Computed values

[HSE06 on r2SCAN geometries] InGaZnO4 quenched into the amorphous state at 3 K ps⁻¹, Ga atom (bonded to 4 O at 1.84 to 1.93 Å) (the higher in coupling of 2 such), melt-quench model no. 4, without defects (remark: such values missed their lab check; a learned potential made the glass): quadrupole coupling C_Q of ⁷¹Ga = 14.0 MHz